DFT results

* complex of one oxygen vacancy and 2 additional hydrogen atoms near the boundary between an amorphous Al₂O₃ film and bixbyite-phase In₂O₃(001), 4.7 Å inside the bixbyite In₂O₃ layer, measured from interface 1: hybrid DFT (HSE06) (remark: one site in one model; a metastable level; the passivant doesn't stay bonded at the defect; this method missed its lab check) transition level above valence band of bixbyite In2O3 (+4/+3) 2.41 eV, transition level above valence band of bixbyite In2O3 (+3/+2) 1.72 eV